Simulation summary

| Crystal | System | Method | Remark | Result |
|---|---|---|---|---|
| α-cristobalite SiO2(101) with 4.9 NH2 per nm² | band of the scissor of NH2 bonded to Hf and Si (mixed with the scissor of NH2 bonded to Si; 2 modes per cell) at the reacting site after the step N-H* + HfCl4 → N-HfCl3* + HCl, 1.6 nm² cell | PBEsol | such values missed their lab check in r2SCAN+rVV10; one of several forms of this termination; the product may have lower forms | intensity-weighted average harmonic wavenumber 1496 1/cm |
| gaseous Bi(SH)⁻ | doublet, anion of: (sulfanyl)bismuth | ωB97X-D3(BJ) | - | harmonic normal-mode frequency no. 1 of 3 counted from the lowest 293 1/cm; harmonic normal-mode frequency no. 2 of 3 counted from the lowest 632 1/cm; harmonic normal-mode frequency no. 3 of 3 counted from the lowest 2728 1/cm |